Calculated properties

We ran GGA-PBEsol on Pt2AuAg (space group P2/m) and found that its lattice parameter a is 4.833 Å, its length of lattice vector b is 2.785 Å, its unit-cell parameter c is 4.953 Å, its density is 18.33 g/cm^3, its mean distance to the closest neighbouring atom is 2.785 Å and its conventional unit cell angle β is 109.2 °. We ran GGA-PBE on the hafnium tungsten oxide HfWO5 (space group Pm) ([100] axis strained by +2.25%, remaining dimensions unchanged) and found that its computed lowest direct bandgap is 1.203 eV. When MgAl (space group Imma) is calculated with GGA-PBEsol, the V/N is 19.0 Å³/atom. When the Ta-Nb-Co compound TaNbCo6 (space group P4/mmm) ([100] axis strained uniaxially by -2%) is calculated with GGA-PBE, the mean density of states in a window of roughly ±0.2 eV centred on E_F is 0.924 states/eV per atom. We ran GGA-PBE on B2CoFe4Si (space group I4/mcm) and found that its V/N is 9.6 Å³/atom. When SrYCo4O7 (space group C2) is calculated with PBE+U, the V/N is 13.3 Å³/atom. When the cesium lead fluoride Cs2PbF6 (space group Fm-3m) is calculated with PET-MAD-S 1.6 (machine-learned potential) (remark: without LO-TO splitting), the highest phonon wavenumber at q = 0 (without LO–TO splitting) is 529 cm-1. When ZnGeN2 (zinc germanium nitride) (space group R3m) ([0001] axis strained uniaxially by -1%) is calculated with GGA-PBEsol (remark: doubtful), the minimum distance from N to its nearest neighbors is 1.777 Å. We ran DFT-LDA on Ga2In2Se3Te (space group P3m1) (under biaxial strain of +0.5% in the (0001) plane) and found that its E(ε) − E(0) is 0.361 meV atom⁻¹ and its ⟨σ_∥⟩ (tension positive) is 0.380 GPa. We ran GGA-PBE on ScTaO4 (scandium tantalate) (space group P-4m2) (remark: doubtful: it includes the strain energy of another functional's geometry) and found that its formation energy per atom is -3.10 eV/atom. We ran HSE on SrTiO3 (STO) (space group R3m) and found that its computed lowest direct bandgap is 3.796 eV. Experiment gives SrTiO3 (cubic perovskite) a smallest direct gap of 3.75 eV (Γ-Γ). We ran GGA-PBEsol on C3NTi4 (space group Pm-3m) and found that its polycrystalline Poisson's ratio ν (Hill average) is 0.200, its polycrystalline longitudinal sound velocity is 10.35 km/s, its polycrystalline transverse sound velocity is 6.338 km/s and its Θ_D (elastic) is 975.6 K. We ran PW91 on TiNbGe2Si2 (space group F222) and found that its mean density of states in a window of roughly ±0.2 eV centred on E_F is 0.301 states/eV per atom. We ran DFT-LDA on the calcium manganese oxide CaMnO2 (space group C2/m) (under biaxial strain of -2.4% in the (001) plane) and found that its max. atomic spin moment m_s is 4.306 μB. When AsIn2P (space group R3m) is calculated with GGA-PBE, the V/N is 28.0 Å³/atom. We ran r²SCAN+rVV10 on the yttrium titanium tantalum oxide YTi2TaO8 (space group I-4m2) (remark: doubtful: it includes the strain energy of another functional's geometry) and found that its formation energy per atom is -3.34 eV/atom.